Calculated properties

Ge2S5Tl2 (#15) (gap: HSE06, wavelength: 589, thickness: 500) was studied in r2SCAN with independent particles and HSE06's gap, at 589 nm, where its refractive index at 589 nm (for photon energies below the direct gap) equals 2.56 and its Δn at 589 nm (for hν < direct Eg) equals 0.007.
Within r2SCAN+rVV10 with independent particles and HSE06's gap, at 589 nm, orthorhombic indium vanadate (gap: HSE06, wavelength: 589, thickness: 500) is found to have a refractive index at 589 nm (for photon energies below the direct gap) of 2.06 and a Δn at 589 nm (for hν < direct Eg) of 0.093.